| Crystal | Case | Functional | Remark | Core-level Hf 4f7/2 binding-energy shift (relative to the substrate's own line) [eV] | Initial-state part of the Hf 4f7/2 shift (relative to the substrate's own line) [eV] | Final-state (screening) part of the Hf 4f7/2 shift (relative to the substrate's own line) [eV] |
|---|---|---|---|---|---|---|
| hydroxylated m-HfO$_2$($\bar{1}$11) with terminal and bridging OH coverages of 2.3 and 2.3 nm⁻² | surface Hf atom (bonded to 6 O, and to I of the adsorbate; 1.8 Å below the adsorbate-free surface's top heavy atom; one of 2 alike) beside intact adsorbed SiI4, at a coverage of 0.76/nm² | r2SCAN ΔSCF on r2SCAN+rVV10 geometries | its lab check passed, but had no case like this; partly dissociated, with a bond stretched by over 18%; at best metastable, as a reacted form is lower; less sure for a transition metal in a compound | 0.06 | 0.11 | -0.05 |